DFT results

ScPtAg2 (P4/mmm) by SevenNet-0 (machine-learned potential) → lowest Γ-point phonon frequency excluding acoustic modes (imaginary reported as negative) 71.64 cm⁻¹
Pd5AuCd2 (I4/mmm) by SevenNet-l3i5 (machine-learned potential) → lowest Γ-point phonon frequency excluding acoustic modes (imaginary reported as negative) 60.34 cm⁻¹
Au2CuSn (R3m) by SevenNet-0 (machine-learned potential) → lowest Γ-point phonon frequency excluding acoustic modes (imaginary reported as negative) 59.32 cm⁻¹
KSrSb (P63/mmc) by r2SCAN meta-GGA → lowest Γ-point phonon frequency excluding acoustic modes (imaginary reported as negative) 71.62 cm⁻¹
Ti2TaGe3 (Cmmm) by PET-MAD-S 1.6 (machine-learned potential) → lowest Γ-point phonon frequency excluding acoustic modes (imaginary reported as negative) 46.98 cm⁻¹
A15 V3Ge by r2SCAN meta-GGA → lowest Γ-point phonon frequency excluding acoustic modes (imaginary reported as negative) 144.6 cm⁻¹
MnMoS4Cl (P4/nmm) by r2SCAN+rVV10 → lowest Γ-point phonon frequency excluding acoustic modes (imaginary reported as negative) -74.54 cm⁻¹
CsCdAs3O6 (R3) by DFT (PBEsol) → lowest Γ-point phonon frequency excluding acoustic modes (imaginary reported as negative) 47.86 cm⁻¹, direction-averaged optical dielectric constant 3.740, orientationally averaged refractive index in the long-wavelength limit 1.934, Δn (n_e − n_o) 0.032
Ti2Nb2Cu3 (P3m1) by PET-MAD-S 1.6 (machine-learned potential) → lowest Γ-point phonon frequency excluding acoustic modes (imaginary reported as negative) 143.8 cm⁻¹
Ag3ScGa2Se6 (I-4) by PET-MAD-S 1.6 (machine-learned potential) → lowest Γ-point phonon frequency excluding acoustic modes (imaginary reported as negative) 21.61 cm⁻¹
HfPt2 (I4/mmm) by DFT (PBEsol) → lowest Γ-point phonon frequency excluding acoustic modes (imaginary reported as negative) 89.57 cm⁻¹
Ca2Pd4AgSb3 (P-4m2) by DFT (PBEsol) → lowest Γ-point phonon frequency excluding acoustic modes (imaginary reported as negative) 24.44 cm⁻¹
NbIr2Al3 (P4/mmm) by DFT (PBEsol) → lowest Γ-point phonon frequency excluding acoustic modes (imaginary reported as negative) 92.13 cm⁻¹
Ta6InBi (Pm-3) by PET-MAD-S 1.6 (machine-learned potential) → lowest Γ-point phonon frequency excluding acoustic modes (imaginary reported as negative) 63.88 cm⁻¹
CdMg2ZnS4 (P3m1) by SevenNet-l3i5 (machine-learned potential) → lowest Γ-point phonon frequency excluding acoustic modes (imaginary reported as negative) 40.88 cm⁻¹
CaSc2O4 (Fd-3m) by DFT (PBEsol) → lowest Γ-point phonon frequency excluding acoustic modes (imaginary reported as negative) 152.4 cm⁻¹, direction-averaged optical dielectric constant 4.114, orientationally averaged refractive index in the long-wavelength limit 2.028, Δn (n_e − n_o) 0.000
In2Ga3P2Sb3 (R3m) by PET-MAD-S 1.6 (machine-learned potential) → lowest Γ-point phonon frequency excluding acoustic modes (imaginary reported as negative) 29.62 cm⁻¹
InAl4N2As3 (R3m) by PET-OMat-S (machine-learned potential) → lowest Γ-point phonon frequency excluding acoustic modes (imaginary reported as negative) 39.30 cm⁻¹
Pt6InGe (Fmmm) by SevenNet-0 (machine-learned potential) → lowest Γ-point phonon frequency excluding acoustic modes (imaginary reported as negative) -68.10 cm⁻¹
Pb4GeSe4Te (R3m) by PET-OMAD-S (machine-learned potential) → lowest Γ-point phonon frequency excluding acoustic modes (imaginary reported as negative) 27.29 cm⁻¹
ScAsO3 (R3m) by PBEsol0+SOC → lowest Γ-point phonon frequency excluding acoustic modes (imaginary reported as negative) 182.7 cm⁻¹
HgZn6Se7 (R3m) by Stillinger-Weber (force field) → lowest Γ-point phonon frequency excluding acoustic modes (imaginary reported as negative) 26.37 cm⁻¹
Cd2HgS2Te (Imm2) by DFT (PBEsol) → lowest Γ-point phonon frequency excluding acoustic modes (imaginary reported as negative) 29.75 cm⁻¹
Ta2FeSi2 (P4/mbm) by PET-OMat-S (machine-learned potential) → lowest Γ-point phonon frequency excluding acoustic modes (imaginary reported as negative) 83.95 cm⁻¹
Hg2STe (R3m) by PET-OMAD-S (machine-learned potential) → lowest Γ-point phonon frequency excluding acoustic modes (imaginary reported as negative) 15.02 cm⁻¹
RuNiF6 (R-3) by MACE-MPA-0 (machine-learned potential) → lowest Γ-point phonon frequency excluding acoustic modes (imaginary reported as negative) 113.2 cm⁻¹
C10H14O4Pt (P-1), at a pressure of 4 GPa by rVV10 → lowest Γ-point phonon frequency excluding acoustic modes (imaginary reported as negative) 46.07 cm⁻¹
GaAl4PSb4 (R3m) by MACE-MPA-0 (machine-learned potential) → lowest Γ-point phonon frequency excluding acoustic modes (imaginary reported as negative) 36.58 cm⁻¹
InScN2 (P-3m1) by DFT-LDA → lowest Γ-point phonon frequency excluding acoustic modes (imaginary reported as negative) 114.7 cm⁻¹
Sn5HgSe6 (C2/m) by MACE-MPA-0 (machine-learned potential) → lowest Γ-point phonon frequency excluding acoustic modes (imaginary reported as negative) 27.03 cm⁻¹
BaSiBr6 (Fm-3m) by DFT (PBEsol) → lowest Γ-point phonon frequency excluding acoustic modes (imaginary reported as negative) -31.44 cm⁻¹, direction-averaged optical dielectric constant 3.161, orientationally averaged refractive index in the long-wavelength limit 1.778, Δn (n_e − n_o) 0.000
C6H8N2 (P21/c) by rVV10 → lowest Γ-point phonon frequency excluding acoustic modes (imaginary reported as negative) 62.97 cm⁻¹